Computed values

PBEsol (partly with r2SCAN force constants) + T-matrix and Boltzmann transport run on 4H-carborundum (P63mc), titanium on the carbon site (Ti_C), 4H structure, Ti relaxed to an interstitial-like position next to the vacant hexagonal carbon site, defect charge +2, 1×10²⁰ defects per cm³, excluding scattering by free carriers, mean over crystal directions (remark: the same calculation in r2SCAN missed its lab check on dopants that give free carriers; the defect's scattering is probably a little low; from a small supercell, whose images affect the defect strongly) finished: κL (300 K, defect IFC perturbation only) = 159 W/m·K